Calculated properties

Task: estimate the HSE06-D3(BJ)//r2SCAN+rVV10 result for the etch reaction 1/2 Ga2O3(s) + 3 HCl(g) + pyridine(g) → GaCl3(py)(g) + 1.5 H2O(g) (py = pyridine) of Ga$_{2}$O$_{3}$ bulk phase in C2/m (remark: only r2SCAN+rVV10 has a lab check's verdict).
Answer: overall reaction energy per atom removed -1.65 eV